DFT results

crystal; experimental value; method; remark; site-resolved spin magnetic moment of Dy [Bohr magnetons]
alpha-dysprosium; ordered moment = 9.5 μB (for Dy, same in ferromagnetic and helical states, neutron diffraction); r2SCAN+rVV10; 4f moments left out; 0.34